Compound, System, Method, Remark, Result
the reaction AlH2(N(CH3)3)* → AlH(N(CH3)3)* + H* on Al-terminated D023-ZrAl3(110), -, RPBE//rev-vdW-DF2, -, barrier height from the adsorbed reactant to the transition state 0.36 eV
indium antimonide, substitutional bismuth on the antimony site, HSE06, this method missed its lab check, only thermodynamically stable charge state 0.00 e